the cesium–osmium neutral-atom pair in isolation (CM-frame energies, classical scattering off the repulsive wall of the lowest electronic state found) was studied in scalar-relativistic r2SCAN (remark: not checked against measurements), where its transport cross-section σtr at E = 100 eV equals 5.74 Å², its transport cross-section σtr at E = 300 eV equals 3.81 Å², its transport cross-section σtr at E = 1000 eV equals 2.22 Å² and its transport cross-section σtr at E = 3000 eV equals 1.25 Å².
an isolated pair of neutral B and Cu atoms (lowest electronic state found, classical scattering by the repulsive part of the potential, by centre-of-mass energy) was studied in scalar-relativistic PBE0 (remark: not checked against measurements), where its transport cross-section σtr at E = 100 eV equals 1.79 Å², its transport cross-section σtr at E = 300 eV equals 1.01 Å², its transport cross-section σtr at E = 1000 eV equals 0.456 Å² and its transport cross-section σtr at E = 3000 eV equals 0.184 Å².
Within scalar-relativistic PBE0, the technetium–tellurium neutral-atom pair in isolation (CM-frame energies, classical scattering off the repulsive wall of the lowest electronic state found) (remark: not checked against measurements) is found to have a transport cross-section σtr at E = 100 eV of 5.46 Å², a transport cross-section σtr at E = 300 eV of 3.49 Å², a transport cross-section σtr at E = 1000 eV of 1.92 Å² and a transport cross-section σtr at E = 3000 eV of 1.05 Å².
the phosphorus–arsenic neutral-atom pair in isolation (CM-frame energies, classical scattering off the repulsive wall of the lowest electronic state found) was studied in scalar-relativistic MP2 (remark: not checked against measurements), where its transport cross-section σtr at E = 100 eV equals 3.41 Å², its transport cross-section σtr at E = 300 eV equals 1.96 Å², its transport cross-section σtr at E = 1000 eV equals 1.00 Å² and its transport cross-section σtr at E = 3000 eV equals 0.468 Å².
Within scalar-relativistic CCSD(T), an isolated pair of neutral Sc and La atoms (lowest electronic state found, classical scattering by the repulsive part of the potential, by centre-of-mass energy) (remark: not checked against measurements; a point of its curve is missing; less sure, as one determinant describes the pair poorly) is found to have a transport cross-section σtr at E = 100 eV of 4.76 Å², a transport cross-section σtr at E = 300 eV of 2.89 Å², a transport cross-section σtr at E = 1000 eV of 1.47 Å² and a transport cross-section σtr at E = 3000 eV of 0.755 Å².
Within scalar-relativistic PBE0, the magnesium–tungsten neutral-atom pair in isolation (CM-frame energies, classical scattering off the repulsive wall of the lowest electronic state found) (remark: not checked against measurements) is found to have a transport cross-section σtr at E = 100 eV of 3.85 Å², a transport cross-section σtr at E = 300 eV of 2.26 Å², a transport cross-section σtr at E = 1000 eV of 1.15 Å² and a transport cross-section σtr at E = 3000 eV of 0.579 Å².
Within scalar-relativistic r2SCAN, an isolated pair of neutral C and Ca atoms (lowest electronic state found, classical scattering by the repulsive part of the potential, by centre-of-mass energy) (remark: not checked against measurements) is found to have a transport cross-section σtr at E = 100 eV of 1.96 Å², a transport cross-section σtr at E = 300 eV of 1.11 Å², a transport cross-section σtr at E = 1000 eV of 0.461 Å² and a transport cross-section σtr at E = 3000 eV of 0.179 Å².
Within scalar-relativistic LDA, the argon–cobalt neutral-atom pair in isolation (CM-frame energies, classical scattering off the repulsive wall of the lowest electronic state found) (remark: not checked against measurements) is found to have a transport cross-section σtr at E = 100 eV of 2.98 Å², a transport cross-section σtr at E = 300 eV of 1.78 Å², a transport cross-section σtr at E = 1000 eV of 0.953 Å² and a transport cross-section σtr at E = 3000 eV of 0.454 Å².
the cobalt–tungsten neutral-atom pair in isolation (CM-frame energies, classical scattering off the repulsive wall of the lowest electronic state found) was studied in scalar-relativistic LDA (remark: not checked against measurements), where its transport cross-section σtr at E = 100 eV equals 3.84 Å², its transport cross-section σtr at E = 300 eV equals 2.59 Å², its transport cross-section σtr at E = 1000 eV equals 1.54 Å² and its transport cross-section σtr at E = 3000 eV equals 0.865 Å².
Within scalar-relativistic MP2, the manganese–tellurium neutral-atom pair in isolation (CM-frame energies, classical scattering off the repulsive wall of the lowest electronic state found) (remark: not checked against measurements; less sure, as one determinant describes the pair poorly) is found to have a transport cross-section σtr at E = 100 eV of 4.55 Å², a transport cross-section σtr at E = 300 eV of 2.83 Å², a transport cross-section σtr at E = 1000 eV of 1.49 Å² and a transport cross-section σtr at E = 3000 eV of 0.783 Å².
the lithium–iridium neutral-atom pair in isolation (CM-frame energies, classical scattering off the repulsive wall of the lowest electronic state found) was studied in scalar-relativistic LDA (remark: not checked against measurements), where its transport cross-section σtr at E = 100 eV equals 2.01 Å², its transport cross-section σtr at E = 300 eV equals 1.13 Å², its transport cross-section σtr at E = 1000 eV equals 0.525 Å² and its transport cross-section σtr at E = 3000 eV equals 0.224 Å².
the germanium–technetium neutral-atom pair in isolation (CM-frame energies, classical scattering off the repulsive wall of the lowest electronic state found) was studied in scalar-relativistic LDA (remark: not checked against measurements), where its transport cross-section σtr at E = 100 eV equals 4.27 Å², its transport cross-section σtr at E = 300 eV equals 2.70 Å², its transport cross-section σtr at E = 1000 eV equals 1.46 Å² and its transport cross-section σtr at E = 3000 eV equals 0.795 Å².
Within scalar-relativistic r2SCAN, the titanium–vanadium neutral-atom pair in isolation (CM-frame energies, classical scattering off the repulsive wall of the lowest electronic state found) (remark: not checked against measurements) is found to have a transport cross-section σtr at E = 100 eV of 2.93 Å², a transport cross-section σtr at E = 300 eV of 1.80 Å², a transport cross-section σtr at E = 1000 eV of 0.974 Å² and a transport cross-section σtr at E = 3000 eV of 0.468 Å².
the Ar + Ar system (two neutral atoms in free space) (CM-frame energies, classical scattering off the repulsive wall of the lowest electronic state found) was studied in scalar-relativistic CCSD(T) (remark: the same calculation in r2SCAN missed its lab check on noble gases' repulsion below 80 eV; less sure, as one determinant describes the pair poorly), where its transport cross-section σtr at E = 100 eV equals 3.75 Å², its transport cross-section σtr at E = 300 eV equals 2.06 Å², its transport cross-section σtr at E = 1000 eV equals 0.895 Å² and its transport cross-section σtr at E = 3000 eV equals 0.384 Å².
Within scalar-relativistic LDA, an isolated pair of neutral In and Te atoms (lowest electronic state found, classical scattering by the repulsive part of the potential, by centre-of-mass energy) (remark: not checked against measurements) is found to have a transport cross-section σtr at E = 100 eV of 5.46 Å², a transport cross-section σtr at E = 300 eV of 3.60 Å², a transport cross-section σtr at E = 1000 eV of 2.06 Å² and a transport cross-section σtr at E = 3000 eV of 1.11 Å².
Within scalar-relativistic MP2, the strontium–thallium neutral-atom pair in isolation (CM-frame energies, classical scattering off the repulsive wall of the lowest electronic state found) (remark: not checked against measurements) is found to have a transport cross-section σtr at E = 100 eV of 5.65 Å², a transport cross-section σtr at E = 300 eV of 3.54 Å², a transport cross-section σtr at E = 1000 eV of 2.02 Å² and a transport cross-section σtr at E = 3000 eV of 1.11 Å².
Within scalar-relativistic LDA, the lutetium–platinum neutral-atom pair in isolation (CM-frame energies, classical scattering off the repulsive wall of the lowest electronic state found) (remark: not checked against measurements) is found to have a transport cross-section σtr at E = 100 eV of 5.07 Å², a transport cross-section σtr at E = 300 eV of 3.48 Å², a transport cross-section σtr at E = 1000 eV of 2.13 Å² and a transport cross-section σtr at E = 3000 eV of 1.27 Å².
the oxygen–calcium neutral-atom pair in isolation (CM-frame energies, classical scattering off the repulsive wall of the lowest electronic state found) was studied in scalar-relativistic MP2 (remark: not checked against measurements; less sure, as one determinant describes the pair poorly), where its transport cross-section σtr at E = 100 eV equals 2.07 Å², its transport cross-section σtr at E = 300 eV equals 1.22 Å², its transport cross-section σtr at E = 1000 eV equals 0.560 Å² and its transport cross-section σtr at E = 3000 eV equals 0.223 Å².
Within scalar-relativistic MP2, the silver–cesium neutral-atom pair in isolation (CM-frame energies, classical scattering off the repulsive wall of the lowest electronic state found) (remark: not checked against measurements) is found to have a transport cross-section σtr at E = 100 eV of 5.48 Å², a transport cross-section σtr at E = 300 eV of 3.60 Å², a transport cross-section σtr at E = 1000 eV of 2.07 Å² and a transport cross-section σtr at E = 3000 eV of 1.11 Å².
Within scalar-relativistic LDA, the nitrogen–antimony neutral-atom pair in isolation (CM-frame energies, classical scattering off the repulsive wall of the lowest electronic state found) (remark: not checked against measurements) is found to have a transport cross-section σtr at E = 100 eV of 2.99 Å², a transport cross-section σtr at E = 300 eV of 1.73 Å², a transport cross-section σtr at E = 1000 eV of 0.840 Å² and a transport cross-section σtr at E = 3000 eV of 0.373 Å².
Within scalar-relativistic CCSD(T), the lanthanum–thallium neutral-atom pair in isolation (CM-frame energies, classical scattering off the repulsive wall of the lowest electronic state found) (remark: not checked against measurements; less sure, as one determinant describes the pair poorly) is found to have a transport cross-section σtr at E = 1000 eV of 2.35 Å² and a transport cross-section σtr at E = 3000 eV of 1.32 Å².
the oxygen–cadmium neutral-atom pair in isolation (CM-frame energies, classical scattering off the repulsive wall of the lowest electronic state found) was studied in scalar-relativistic CCSD(T) (remark: not checked against measurements), where its transport cross-section σtr at E = 100 eV equals 2.87 Å², its transport cross-section σtr at E = 300 eV equals 1.69 Å², its transport cross-section σtr at E = 1000 eV equals 0.857 Å² and its transport cross-section σtr at E = 3000 eV equals 0.392 Å².
Within scalar-relativistic Hartree-Fock, the manganese–gold neutral-atom pair in isolation (CM-frame energies, classical scattering off the repulsive wall of the lowest electronic state found) (remark: not checked against measurements) is found to have a transport cross-section σtr at E = 100 eV of 4.60 Å², a transport cross-section σtr at E = 300 eV of 2.82 Å², a transport cross-section σtr at E = 1000 eV of 1.59 Å² and a transport cross-section σtr at E = 3000 eV of 0.882 Å².
the neon–antimony neutral-atom pair in isolation (CM-frame energies, classical scattering off the repulsive wall of the lowest electronic state found) was studied in scalar-relativistic Hartree-Fock (remark: not checked against measurements), where its transport cross-section σtr at E = 100 eV equals 3.48 Å², its transport cross-section σtr at E = 300 eV equals 2.11 Å², its transport cross-section σtr at E = 1000 eV equals 1.02 Å² and its transport cross-section σtr at E = 3000 eV equals 0.479 Å².